DFT results

According to r²SCAN with HSE06's shift, amorphous Zn78Ge22 oxide (remark: a learned potential made the glass) has a n at 633 nm of 1.957. According to r²SCAN with HSE06's shift, non-crystalline Si21B27C52 (at.%, mass density 2.628 g cm⁻³) (remark: a learned potential made the glass; this method failed a lab check: refractive index) has a n at 633 nm of 2.905. According to r²SCAN with HSE06's shift, non-crystalline (ZnO)0.822(Ga2O3)0.111(WO3)0.067 (remark: a learned potential made the glass) has a n at 633 nm of 2.003. At the r²SCAN with HSE06's shift level, non-crystalline (SiO2)0.773(La2O3)0.227 (remark: a learned potential made the glass) shows a n at 633 nm of 1.725.